Simulation summary

With r²SCAN+rVV10, we obtain for a gain peak (mostly the Si-H stretch of SiH2 bonded to C and Ge) in the infrared difference spectrum (after less before, reacting groups only, field normal to the surface, 20 cm-1 line width) of the step SiH3CH3(g) → SiH2CH3* + H* (at two bonded surface atoms (bare Ge and bare Ge)) on otherwise H-terminated Si(110) (1.3 nm² cell) (remark: not checked against measurements; the product may have lower forms) an infrared intensity gained (per cell, as that of one line of the same height) of 3.9 km/mol. With r²SCAN+rVV10, we obtain for a gain peak (mostly the O-H stretch of OH bonded to two Al) in the infrared difference spectrum (after less before, reacting groups only, field normal to the surface, 20 cm-1 line width) of the step O-H* + O-SiMe2(NMe2)* → (O)2SiMe2* + HNMe2 (earlier: SiMe2(NMe2)2 binds at O-H and loses NMe2 as HNMe2) on hydroxylated α-Al2O3(0001), with 15.3 bridging OH per nm² (1.4 nm² cell) (remark: not checked against measurements; the product may have lower forms) an infrared intensity gained (per cell, as that of one line of the same height) of 5.1 km/mol. With r²SCAN+rVV10, we obtain for a gain peak (mostly the scissor of NH2 bonded to Hf) in the infrared difference spectrum (after less before, reacting groups only, field normal to the surface, 20 cm-1 line width) of the step N-Hf(NH2)(NEtMe)2* + NH3 → N-Hf(NH2)2(NEtMe)* + HNEtMe (earlier: Hf(NEtMe)4 binds at N-H and loses NEtMe as HNEtMe, then NH3 replaces the grafted group's NEtMe with NH2, releasing HNEtMe) on β-Si3N4(0001) (NH2: 6.0 nm⁻², NH: 6.0 nm⁻²) (1.5 nm² cell) (remark: not checked against measurements; the product may have lower forms) an infrared intensity gained (per cell, as that of one line of the same height) of 21 km/mol. Calculations on a gain peak (mostly the O-H stretch of hydrogen-bonded OH bonded to Al) in the infrared difference spectrum (after less before, reacting groups only, field normal to the surface, 20 cm-1 line width) of the step O-H* + SiMe3(NMe2) → O-SiMe3* + HNMe2 on (10-10) surface of AlN with one OH group bonded to each outermost aluminum and one hydrogen atom to each outermost nitrogen (0.9 nm² cell) with r²SCAN+rVV10 (remark: not checked against measurements; the product may have lower forms) yield an infrared intensity gained (per cell, as that of one line of the same height) of 4.8 km/mol. With r²SCAN+rVV10, we obtain for a gain peak (mostly the symmetric C-H stretch of CH2 bonded to N and Ru) in the infrared difference spectrum (after less before, reacting groups only, field normal to the surface, 20 cm-1 line width) of the step NMe2* → MeN=CH2* + H* (earlier: NMe2 is adsorbed alone) on bare Ru(0001) surface (1.0 nm² cell) (remark: not checked against measurements; the product may have lower forms) an infrared intensity gained (per cell, as that of one line of the same height) of 12 km/mol. Calculations on a gain peak (mostly the symmetric N-H stretch of weakly hydrogen-bonded NH2 bonded to N) in the infrared difference spectrum (after less before, reacting groups only, field normal to the surface, 20 cm-1 line width) of the step O-MoCl4* + N2H4 → O-MoCl3(NHNH2)* + HCl (earlier: MoCl5 binds at O-H and loses Cl as HCl) on α-cristobalite SiO2(101) slab bearing 4.9 single silanols (≡Si-OH) per square nanometer of surface (1.6 nm² cell) with r²SCAN+rVV10 (remark: not checked against measurements; the product may have lower forms) yield an infrared intensity gained (per cell, as that of one line of the same height) of 29 km/mol.